At the HSE06@PBE level, a (101̄0) slab of Ga₃PAs₂ (space group P6₃mc) (3.4-Å-thick slab) shows an ionization potential (IP) of 5.72 eV.
At the GGA-PBEsol level, a (110) slab of Pb₄SnSe₅ (space group I4/mmm) (12.1-Å-thick slab) shows an ionization potential (IP) of 4.24 eV.
According to GGA-PBE, a (100) slab of BiCuSeO (space group P4/nmm) (7.9-Å-thick slab) has an ionization potential (IP) of 4.27 eV.
According to GGA-PBEsol, a nanosheet of In₃AlGa₂S₆ (remark: doubtful) has an ionization potential (IP) of 6.64 eV.
At the GGA-PBEsol level, the (11-20) surface of Al3As2Sb (space group P3m1) (10.3 Å film) shows an ionization potential (IP) of 5.06 eV.
According to HSE06@PBE, a (0001) slab of corundum (aluminum oxide) (4.3-Å-thick slab) has an ionization potential (IP) of 6.90 eV.
At the GGA-PBEsol level, a (001) slab of MgZr₂O₅ (space group Cmcm) (5.2-Å-thick slab) shows an ionization potential (IP) of 5.48 eV.
According to PBE+D3(BJ), a nanosheet of BiSb₃Se₂Te₄ (space group Pm) (1 monolayer) (remark: doubtful) has an ionization potential (IP) of 5.04 eV.